[r2SCAN+rVV10 with HSE06 band edges] rhombohedral CdMgSeTe in #160, F atom occupying a Te lattice site, at the chemical potential limit most favorable to the defect: formation energy with the Fermi level at midgap = 1.91 eV
[r2SCAN+rVV10 with HSE06 band edges] Cd3BeSe4 in P-43m, Li on Be's site, in the growth that favours it most (remark: further charges may be stable): formation energy with the Fermi level at midgap = 0.02 eV
[r2SCAN with HSE06 band edges] orthorhombic GaMgO₄Sc in #74, Zn atom occupying a Sc lattice site, at the chemical potential limit most favorable to the defect (remark: further charges may be stable): formation energy with the Fermi level at midgap = 0.31 eV
[r2SCAN+rVV10 with HSE06 band edges] orthorhombic As₆Ca₅Sn₂ in #55, As on the Sn site, at the chemical potential limit most favorable to the defect: formation energy with the Fermi level at midgap = 0.87 eV
[r2SCAN with HSE06 band edges] Ag2AlBS4 in I-4, Sr on Ag's site, site 2c at 0 0.5 0.25, in the growth that favours it most: formation energy with the Fermi level at midgap = 1.89 eV
[r2SCAN with HSE06 band edges] rutile tin dioxide in #136, O-site vacancy, at the chemical potential limit most favorable to the defect: formation energy with the Fermi level at midgap = 0.00 eV
[r2SCAN with HSE06 band edges] BiSnSbO6 in P-31c, Dy on Bi's site, in the growth that favours it most: formation energy with the Fermi level at midgap = 0.17 eV
[r2SCAN with HSE06 band edges] monoclinic Bi₁₀Mo₃O₂₄ in #5, O self-interstitial, at the chemical potential limit most favorable to the defect (remark: further charges may be stable): formation energy with the Fermi level at midgap = 0.63 eV